Within MACE-MPA-0 (machine-learned potential), LaAuCu$_4$ intermetallic (F$\bar{4}$3m) is found to have a V/N of 16.3 Å^3/atom.
Within HSE06, HgMg$_2$SeTe$_2$ (C222) is found to have a V/N of 28.2 Å^3/atom.
ordered PbS$_{0.2}$Se$_{0.8}$ (Immm) was studied in HSE06, where its volumetric mass density equals 7.992 g cm⁻³, its mean nearest-neighbor separation equals 3.045 angstrom, its a-axis length equals 4.329 angstrom, its b lattice parameter equals 6.130 angstrom, its lattice constant c equals 21.67 angstrom and its average distance from the Pb site to its 6 nearest neighbors equals 3.064 angstrom.
MnHg3S2Te2 (R-3m) was studied in PBEsol, where its formation energy equals -0.08 eV atom⁻¹.
Within SevenNet-l3i5 (machine-learned potential), Na$_3$SeO$_4$F (I4/mcm) is found to have a shear modulus (VRH average) of 15.81 GPa, an aggregate Young's modulus Y (VRH) of 40.22 GPa, an elastic stiffness c11 of 48.29 GPa, an elastic stiffness c12 of 14.80 GPa, an elastic stiffness c13 of 20.92 GPa and an elastic stiffness c33 of 56.49 GPa.
Within r2SCAN, neptunium nitride (NpN) (P6$_3$mc) is found to have a V/N of 19.1 Å^3/atom.
Within r2SCAN, As$_4$Te$_3$ (R$\bar{3}$m) is found to have a volumetric mass density of 6.092 g cm⁻³, a mean nearest-neighbor separation of 2.779 angstrom, an a-axis length of 3.995 angstrom, a lattice constant c of 40.38 angstrom and a mean first-shell distance at the As site of 2.801 angstrom.
Fe$_3$Al intermetallic (Fm$\bar{3}$m) (+1.5% [110] uniaxial strain) was studied in LDA, where its V/N equals 10.9 Å^3/atom.